Simulation summary

formula; case; functional; remark; result
AlN (hexagonal, P63mc) with 2.78% Ge occupancy on the Al site (1.3×10²¹ cm⁻³); periodic array of neutral dopants, at the undoped r2SCAN lattice, no spin-orbit coupling; LAK on r2SCAN geometries; "not checked against measurements; one dopant per cell can't show mixed charge states"; number of free carriers per dopant in the host's bands 0.00
gas-phase dissociative ionization e⁻ + YH(OiPr)2 → YH(OiPr) + OiPr⁺ (rearranged) + 2 e⁻; -; r2SCAN-D4//ωB97X-D3(BJ); not checked against measurements; thermochemical threshold energy at 0 K 10.44 eV
bixbyite Y2O3; O(i), charge +2, C1 symmetry, local vibrational mode: the highest of 2; HSE06 at r2SCAN's lattice; its lab check passed, but had no case like this; harmonic wavenumber 969 cm-1
Bi at an Mo site in a-MoN; mean over sites; PBEsol on r2SCAN geometries; "not checked against measurements; a learned potential made the glass; only 2 sites gave a value; sites were chosen for an easy hop of the host's atom"; "binding energy to a neighbouring Mo vacancy (positive if they attract) 1.74 eV; barrier to hop into a neighbouring Mo vacancy 0.57 eV"